With r2SCAN, we obtain for ErHfZnSi2 [C2/m] a D_calc of 8.65 g/cm^3, a signed distance to the hull of all other phases (positive above) of 53 meV per atom and a total density of states (TDOS) at EF of 0.40 per eV per atom.
Calculations on orthorhombic MnAlO2(BO3) [No. 36] with r²SCAN+U (remark: the magnetic order is undecided) yield a magnetic moment of 0.38 Bohr magnetons per atom.
With r²SCAN+rVV10, we obtain for monoclinic PtVSbS6 [No. 11] a formation energy from the elements of -0.58 eV per atom.
With r2SCAN, we obtain for monoclinic Mg3HfO5 [No. 12] a D_calc of 5.52 g/cm^3, a signed distance to the hull of all other phases (positive above) of 110 meV per atom and a crystal binding energy relative to isolated atoms of 5.99 eV per atom.